Compound; Space group; Case; Theory; Remark; Result
Hf5NiSb3; P63/mcm, no. 193; r²SCAN geometry; LAK; -; "ballistic conductance per area (across the (0001) plane) 0.577 ×10¹⁵ S/m²; ballistic conductance per area (across the (10-10) plane) 0.274 ×10¹⁵ S/m²; ballistic conductance per area (across the (11-20) plane) 0.275 ×10¹⁵ S/m²; ballistic conductance per area (across the (10-11) plane) 0.488 ×10¹⁵ S/m²"
initially bare Ge(100), with buckled dimers (p(2×2)), after adsorbing 15.6 F per nm²; -; 1.28 nm² cell; r²SCAN+rVV10; "a rebuilt layer, which a real surface needn't reach; from a provisional projection"; "mean F-Ge ICOHP (added F bonded to 1 Ge) -7.30 eV; mean F-Ge bond order ICOBI (added F bonded to 1 Ge) 0.68"
antipolar Pbca phase of ZrO2 with 6.25% of the cations replaced by Gd, another 6.25% by Sc and 3.12% of the O atoms removed for charge compensation; -; fully relaxed Zr28Gd2Sc2O62 supercell, one special quasi-random structure; HSE06 on r²SCAN+rVV10 geometries; "not checked against measurements; 4f levels left out"; theoretical band gap (counting any defect levels) 5.14 eV
reaction Ru(EtCp)2* → Ru(EtCp)* + (EtCp)* on Ru(10-15) precovered with 1.2 (EtCp) per nm²; -; in-plane cell area 1.69 nm²; RPBE//rev-vdW-DF2; "an adsorbed state may be short-lived; the reactant is unbound in this method, so this means little; the top lies below the separated reactants or products"; activation barrier from the adsorbed reactant -0.20 eV
Cu (copper); Fm-3m, no. 225; H interstitial at the (111) CTB; r²SCAN; -; "Bader charge of H (on the lowest site in the fault) -0.28 e; distance from H to its nearest atom (on the lowest site in the fault) 1.823 Å; Bader charge of H (far from the fault) -0.28 e; distance from H to its nearest atom (far from the fault) 1.827 Å; relaxation volume (far from the fault) 2.8 Å³"
Al-doped Pbcn HfO2 (6.25 cat.% Al) with compensating O vacancies on 1.56% of O sites; -; in-plane lattice fixed to the polar phase's (001) plane at -2% biaxial strain, most stable orientation of this phase, one Hf30Al2O63 special quasirandom structure; r²SCAN; not checked against measurements; "shortest edge of the pseudocubic cell 4.910 Å; middle edge of the pseudocubic cell 5.139 Å; longest edge of the pseudocubic cell 5.697 Å"
Rh self-adatom on fcc Rh(210); -; unreconstructed surface; GGA-PBEsol; "not checked against measurements; this ideal face wouldn't be stable in equilibrium"; formation energy (against the bulk) -0.06 eV
TiC (titanium carbide); Fm-3m, no. 225; vacancy-mediated Zn diffusion, replacing carbon, paired with a vacancy on the C sublattice, rich limits from elemental solids or vacancy formation energy falling to zero, secondary compounds ignored; PBEsol on r²SCAN geometries; "the same calculation in r2SCAN missed its lab check; diffusion in real samples may be far faster"; "activation energy of diffusion with equilibrium vacancies (Ti-rich) 2.71 eV; activation energy of diffusion with equilibrium vacancies (C-rich) 3.38 eV"
cubic Y2O3; Ia-3; Pb on Y's site, on the 8a site with 6 O neighbours at a mean 2.28 Å; HSE06; "a charge may not be stable; the carriers may be the host's own; this method missed its lab check"; lowest stable charge -3 e
amorphous In-Ga-Zn oxide (In:Ga:Zn = 1:3:2); -; "In atom (bonded to 4 O and 1 H; to 5 O without the defect; 2.00 Å from the defect) at an O vacancy holding one H (charge +1; as H on metal; the missing O was bonded to 1 In and 2 Ga; nearest metals Ga at 1.8 Å, In at 2.1 Å, Ga at 2.8 Å, Ga at 3.2 Å and Ga at 3.2 Å)"; HSE06 on r²SCAN geometries; "such values missed their lab check, which had only other elements; a learned potential made the glass"; quadrupole coupling C_Q of ¹¹⁵In -145 MHz
TiSi2; Fddd; Ga on Si's site, with a the shortest axis and c the longest; RPBE; not checked against measurements; "formation energy relative to that of Ga's most stable site (extreme Ti-rich limit, where a native defect costs no energy) 0.00 eV; formation energy relative to that of Ga's most stable site (extreme Si-rich limit, where a native defect costs no energy) 1.07 eV; formation energy relative to that of Ga's most stable site (chemical potentials midway between their two extremes) 0.00 eV"
amorphous In-Zn-O with In:Zn = 1:3; -; "Zn atom (bonded to 4 O; 2.47 Å from the defect) at interstitial H (charge +1; as a hydroxyl; nearest metals Zn at 2.5 Å, Zn at 2.5 Å, Zn at 2.6 Å, Zn at 2.6 Å and Zn at 2.6 Å)"; r²SCAN; "such values missed their lab check; a learned potential made the glass; includes a lasting rearrangement of the glass"; "quadrupole coupling C_Q of ⁶⁷Zn 26.4 MHz; field-gradient asymmetry η 0.20"
5-layer stack of BN in Ab Bc Ab Ba Cb stacking; -; sites labeled bottom to top, uppercase for anions and lowercase for cations; HSE06-D3(BJ) on r²SCAN+rVV10 geometries; not checked against measurements; "electrostatic potential step (vacuum above minus below) -118.9 mV; out-of-plane 2D polarization (positive upward) -1.053 pC/m"
ZnO, layered hexagonal, buckling suppressed by constraint, Cd dopant on 4.17% of cation sites; -; fully relaxed Zn46Cd2O48 supercell, one special quasi-random structure; r²SCAN; not checked against measurements; "lattice constant a 3.435 Å; lattice constant c 4.492 Å"
pristine Si(001)(2×1); -; band of the scissor of SiH2 bonded to C and Si (one mode per cell) at the reacting site after the step SiH3CH3(g) → SiH2CH3* + H* (at the two atoms of one dimer (bare Si and bare Si)), in-plane cell area of 2.4 nm²; r²SCAN+rVV10; the product may have lower forms; harmonic wavenumber 934 cm-1
amorphous InGaZnO_x (In/Ga/Zn molar ratio 4/1/1); -; O atom (neighbours In at 2.06 Å (which has 5 O), In at 2.07 Å (6 O), In at 2.13 Å (6 O)), no defects, quench #1, broadening = 1 eV, energy calibrated to expt. ZnO peak; r²SCAN with a full core hole; "such values missed their lab check; a learned potential made the glass"; "onset of the O K-edge absorption (where the cross-section reaches 0.25 Mb) 531.36 eV; centroid of the O K-edge absorption (over 528 to 548 eV) 538.26 eV; peak energy of the O K-edge absorption (1st of 3 peaks) 533.4 eV; peak energy of the O K-edge absorption (2nd of 3 peaks) 538.1 eV; peak energy of the O K-edge absorption (3rd of 3 peaks) 540.6 eV"
polar orthorhombic (Pca21) ZrO2 with Sc on 6.25% of the cation sites and compensating vacancies on 1.56% of the O sites; -; (001) film at +1% biaxial strain, one quasi-random Zr30Sc2O63 cell, uniform polarization reversal with oxygen crossing the cation planes, through Pbcm; LDA; "the same calculation in r2SCAN+rVV10 missed its lab check; real films switch at far lower fields"; "intrinsic coercive field from the path's steepest slope (forward) 15.3 MV/cm; intrinsic coercive field from the path's steepest slope (backward) 15.0 MV/cm"
gas-phase dissociative ionization e⁻ + EtCHO → CH3CH2CO + H⁺ + 2 e⁻; -; parent molecule: propanal; r²SCAN-D4//ωB97X-D3(BJ); -; thermochemical threshold energy at 0 K 17.23 eV
gaseous Ge(SH)4; -; name: tetrakis(sulfanyl)germane; ωB97M-V without VV10//ωB97X-D3(BJ); -; dipole moment 0.01 D
amorphous InGaZnO_x (In/Ga/Zn molar ratio 5/1/6); -; "Zn atom (neighbours O at 1.90, 1.96, 2.00 and 2.22 Å; nearest metal Zn at 3.02 Å; 2.61 Å from the defect) at interstitial H (charge 0; as H on metal; nearest metals Ga at 1.8 Å, Zn at 2.6 Å, Zn at 2.7 Å, Ga at 2.7 Å and In at 3.1 Å)"; r²SCAN; "a learned potential made the glass; the isotropic part lacks core polarization; this form is never the stable one in HSE06"; "isotropic ⁶⁷Zn hyperfine coupling -12.1 MHz; principal ⁶⁷Zn hyperfine value (smallest in size) -11.6 MHz; principal ⁶⁷Zn hyperfine value (middle in size) -12.1 MHz; principal ⁶⁷Zn hyperfine value (largest in size) -12.4 MHz"
LaPd2Al3; P6/mmm; r2SCAN structure; LAK; -; "product ρλ of resistivity and mean free path (constant mean free path, along a) 10.7 ×10⁻¹⁶ Ω m²; product ρλ of resistivity and mean free path (constant mean free path, along c) 16.0 ×10⁻¹⁶ Ω m²; product ρλ of resistivity and mean free path (constant mean free path, from the conductivity's mean over directions) 12.0 ×10⁻¹⁶ Ω m²"
amorphous In-Ga-O with In:Ga = 1:1; -; O atom (bonded to 4 In at 2.18 to 2.30 Å), quenched sample no. 4, free of defects; LAK on r²SCAN geometries; "such values missed their lab check; a learned potential made the glass"; quadrupole coupling C_Q of ¹⁷O 4.19 MHz
antipolar orthorhombic (Pbca) ZrO2 with Sr on 6.25% of the cation sites and compensating vacancies on 3.12% of the O sites; -; stress-free, one quasi-random Zr30Sr2O62 cell; r²SCAN+rVV10; -; volume per cation site 34.27 Å³
bare Co(0001); -; "surface Co atom (bonded to H and 9 Co; level with the adsorbate-free surface's top heavy atom; one of 4 alike) beside reacted SiH3(NiPr2) (split into C6H15NSi (on Co) and 2 × H (on Co)), coverage 1.19 per nm²"; r²SCAN ΔSCF on r²SCAN+rVV10 geometries; "its lab check passed, but had no case like this; other products may be lower; about the mean of a spin-split line"; "core-level Co 2p3/2 binding-energy shift (relative to the substrate's own line) -0.03 eV; initial-state part of the Co 2p3/2 shift (relative to the substrate's own line) -0.05 eV; final-state (screening) part of the Co 2p3/2 shift (relative to the substrate's own line) 0.02 eV"